Computed values

At the DFT (LDA) level, the (0 0 1) HfCdO$_3$ surface [C2/m] (thickness t = 14.1 Å) shows a computed minimum direct energy gap of 2.487 eV.